First-principles data

r2SCAN+rVV10 gives RbRhBi3 (space group I4mm) a shear modulus of 25 GPa and a Young's modulus of 65 GPa. DFT (r2SCAN) gives Co2Ir (space group Cm) a shear modulus of 121 GPa and a Young's modulus of 314 GPa. DFT (r2SCAN) predicts that K4GaAl2Si3O12Br (space group Cc) has a shear modulus of 34 GPa and a Young's modulus of 89 GPa. DFT (r2SCAN) gives TiIrSi (space group Pnma) a shear modulus of 112 GPa and a Young's modulus of 288 GPa. DFT (r2SCAN) gives Gd2Ti2O5S2 (space group I4/mmm) a shear modulus of 66 GPa and a Young's modulus of 171 GPa. DFT (r2SCAN) predicts that Zr2Nb2C3 (space group C2/m) has a shear modulus of 141 GPa and a Young's modulus of 344 GPa. DFT (r2SCAN) gives BaIn2Al2 (space group I4/mmm) a shear modulus of 32 GPa and a Young's modulus of 79 GPa. r2SCAN+rVV10 gives InGeTe2 (space group R-3m) a shear modulus of 23 GPa and a Young's modulus of 60 GPa. DFT (r2SCAN) gives CuAlGeS4 (space group I-4) a shear modulus of 30 GPa and a Young's modulus of 76 GPa. DFT (r2SCAN) gives Ti6In2O (space group C2/m) a shear modulus of 58 GPa and a Young's modulus of 149 GPa. DFT (r2SCAN) predicts that Y5ZrN6 (space group C2/m) has a shear modulus of 137.3 GPa and a Young's modulus of 330 GPa. DFT (r2SCAN) predicts that LiZr2Rh3 (space group P-3m1) has a shear modulus of 43 GPa and a Young's modulus of 120 GPa. DFT (r2SCAN) predicts that Al11O15N (space group P1) has a shear modulus of 128 GPa and a Young's modulus of 322 GPa. DFT (r2SCAN) gives Ca2Si (space group Fm-3m) a shear modulus of 27 GPa and a Young's modulus of 66 GPa. r2SCAN+rVV10 gives Sb3TeSe3 (space group I-43m) a shear modulus of 12 GPa and a Young's modulus of 31 GPa. DFT (r2SCAN) predicts that Ho2Tm2Ir3 (space group R-3m) has a shear modulus of 48 GPa and a Young's modulus of 127 GPa.